Formula  Case  Method  Remark  Result
nonpolar o-phase (Pbcn) HfO2 (100) film with 8 layers of metal ions and vacuum on both sides  pristine surface, indexed using lattice parameters 4.9, 5.7 and 5.2 Å  r2SCAN+rVV10  not checked against measurements  E_surf (mean of both faces) 2.35 J/m2; energy difference E − Em (m: bulk monoclinic P21/c phase) 664.3 meV per cation; bulk energy of the parent phase with respect to monoclinic P21/c bulk 120.4 meV per cation; vacuum-level difference ΔE_vac between the two sides (absolute value) 0.00 eV
clean (100)-oriented TiN surface  Si atom (bonded to H and 3 N, and to N of the surface) of intact adsorbed SiH(NMe2)3, 0.86 nm⁻² coverage  r2SCAN+rVV10  -  Si-H bond distance 1.66 angstrom; shortest Si–N bond length 1.75 angstrom; maximum Si–N bond length 1.97 angstrom; Si–N bond length to the surface 1.81 angstrom; height z (z = 0 at the top heavy atom of the adsorbate-free surface) 2.0 angstrom
AlBr3 adsorbed on W(110)  -  RPBE//rev-vdW-DF2  the same calculation in rev-vdW-DF2 missed its lab check on binding energies; a pose with a barely broken bond is lower; some starts fell apart, so it may be short-lived  harmonic ΔG_ads at 200 °C, 10 Pa -0.23 eV; harmonic ΔG_ads at 300 °C, 10 Pa 0.03 eV; harmonic ΔG_ads at 400 °C, 10 Pa 0.28 eV
wurtzite GaN with 16.7% Zn and 8.33% Nb on the cation sublattice  fully relaxed, single Ga36Zn8Nb4N48 SQS, single domain  LDA  the same calculation in r2SCAN+rVV10 missed its lab check  piezoelectric strain coefficient d33 4.0 pm/V; piezoelectric strain coefficient d31 -1.8 pm/V; piezoelectric strain coefficient d15 -3.2 pm/V; d33,f piezo coefficient of a clamped thin film (c-axis direction) 2.84 pm/V